Computed values

| formula | space group | method | first-neighbor distance r(Ni–Ni) [Å] | NN Mg–Ni separation [Å] | NN Ni–Sn separation [Å] |
|---|---|---|---|---|---|
| MgNi6Sn | P-6m2 | r²SCAN | 2.46 | 2.60 | 2.61 |